DFT results

Formula, Symmetry, System, Method, Formation energy per atom [eV per atom]
Ca₂HgI₄, No. 166, "2D form, 1 layer", SCAN+rVV10, -1.70
SnGeSi4C4, Cm, -, r2SCAN meta-GGA, 0.15